Calculated properties

compound  space group  case  theory  off-center displacement of Er [Å]
ZnInGaO<sub>4</sub> (indium gallium zinc oxide)  R3m  Er<sub>Zn</sub> center, ordered model, q = +1  r²SCAN  0.02